r2SCAN meta-GGA run on V4Mo3Co [P4/mmm], W substituting for Mo (8-fold site), 1 in 12 finished: ΔE_sub = 0.10 eV
HSE06 hybrid DFT run on theta-TaN, Re dopant on a Ta site (ReTa), 1 in 18 finished: ΔE_sub = 4.04 eV
HSE06 hybrid DFT run on BeCd2O3 [Cmc21], Hg substituting for Cd, 1 in 16 finished: ΔE_sub = 1.85 eV
GGA-PBEsol run on LiBaAs [P6̄m2], Y dopant on a Ba site (YBa), 1 in 8 finished: ΔE_sub = 0.71 eV
PET-OMat-S (machine-learned potential) run on Ti3IrRhIn3 [P3], Ru substituting for Rh, 1 in 6 finished: ΔE_sub = 0.54 eV
SevenNet-0 (machine-learned potential) run on Ag₃VS₃Se [R3m], Cd dopant on an Ag site (Cd_{Ag}), 1 in 12 finished: ΔE_sub = -0.73 eV
r2SCAN meta-GGA run on IrIn₆ [P4/mmm], Ag dopant on an Ir site (AgIr), 1 in 4 (remark: doubtful) finished: ΔE_sub = 0.80 eV
HSE06 hybrid DFT run on ZnS [P3m1], As substituting for Zn (site 1 of 8), 1 in 24 (remark: doubtful: it includes the strain energy of another functional's geometry) finished: ΔE_sub = 4.47 eV